First-principles data

Calculations on cubic Laves phase PuRu$_2$ with r2SCAN meta-GGA yield a mean Bader basin volume V$_{Bader}$ of Pu of 18.9 Å^3 and a mean Bader basin volume V$_{Bader}$ of Ru of 17.3 Å^3.

Calculations on monoclinic Tl$_2$PaCl$_6$ (P2$_1$/c) with r2SCAN+rVV10 yield a mean Bader basin volume V$_{Bader}$ of Tl of 31.4 Å^3, a mean Bader basin volume V$_{Bader}$ of Pa of 19.1 Å^3 and a mean Bader basin volume V$_{Bader}$ of Cl of 31.7 Å^3.

Calculations on monoclinic Nb$_2$PtSe$_6$ (C2/m) with r2SCAN+rVV10 yield a mean Bader basin volume V$_{Bader}$ of Pt of 17.4 Å^3, a mean Bader basin volume V$_{Bader}$ of Nb of 13.7 Å^3 and a mean Bader basin volume V$_{Bader}$ of Se of 25.9 Å^3.

With r2SCAN+rVV10, we obtain for orthorhombic Cs$_2$CdSiSe$_4$ (Fddd) a mean Bader basin volume V$_{Bader}$ of Cs of 41.3 Å^3, a mean Bader basin volume V$_{Bader}$ of Cd of 21.5 Å^3, a mean Bader basin volume V$_{Bader}$ of Si of 8.4 Å^3 and a mean Bader basin volume V$_{Bader}$ of Se of 40.9 Å^3.

Calculations on tetragonal La$_2$Ni$_3$PdGa$_4$ (P$\bar{4}$m2) with r2SCAN meta-GGA yield a mean Bader basin volume V$_{Bader}$ of La of 21.3 Å^3, a mean Bader basin volume V$_{Bader}$ of Ni of 16.6 Å^3, a mean Bader basin volume V$_{Bader}$ of Pd of 20.1 Å^3 and a mean Bader basin volume V$_{Bader}$ of Ga of 16.6 Å^3.

With r2SCAN+rVV10, we obtain for monoclinic NaAg$_2$GeF$_8$ (P2/m) a mean Bader basin volume V$_{Bader}$ of Na of 8.8 Å^3, a mean Bader basin volume V$_{Bader}$ of Ag of 17.5 Å^3, a mean Bader basin volume V$_{Bader}$ of Ge of 5.5 Å^3 and a mean Bader basin volume V$_{Bader}$ of F of 14.4 Å^3.

With r2SCAN meta-GGA, we obtain for Sr7Ge3 (P63mc) a mean Bader basin volume V$_{Bader}$ of Sr of 27.4 Å^3 and a mean Bader basin volume V$_{Bader}$ of Ge of 58.9 Å^3.

Calculations on tetragonal NiPd$_6$Zn (P4/mmm) with r2SCAN meta-GGA yield a mean Bader basin volume V$_{Bader}$ of Ni of 11.1 Å^3, a mean Bader basin volume V$_{Bader}$ of Pd of 15.3 Å^3 and a mean Bader basin volume V$_{Bader}$ of Zn of 11.2 Å^3.

With r2SCAN meta-GGA, we obtain for SnSb4O12 (I4/mmm) a mean Bader basin volume V$_{Bader}$ of Sn of 10.0 Å^3, a mean Bader basin volume V$_{Bader}$ of Sb of 9.0 Å^3 and a mean Bader basin volume V$_{Bader}$ of O of 14.0 Å^3.

With r2SCAN meta-GGA, we obtain for tetragonal FeCuSb (P4/nmm) a mean Bader basin volume V$_{Bader}$ of Fe of 12.0 Å^3, a mean Bader basin volume V$_{Bader}$ of Cu of 13.2 Å^3 and a mean Bader basin volume V$_{Bader}$ of Sb of 22.6 Å^3.

With r2SCAN meta-GGA, we obtain for tetragonal Sr$_2$MgRhO$_6$ (I4/m) a mean Bader basin volume V$_{Bader}$ of Sr of 15.7 Å^3, a mean Bader basin volume V$_{Bader}$ of Mg of 4.4 Å^3, a mean Bader basin volume V$_{Bader}$ of Rh of 9.2 Å^3 and a mean Bader basin volume V$_{Bader}$ of O of 12.7 Å^3.

With r2SCAN+rVV10, we obtain for orthorhombic Cs$_3$Br$_2$Cl (Immm) a mean Bader basin volume V$_{Bader}$ of Cs of 40.7 Å^3, a mean Bader basin volume V$_{Bader}$ of Br of 47.9 Å^3 and a mean Bader basin volume V$_{Bader}$ of Cl of 40.9 Å^3.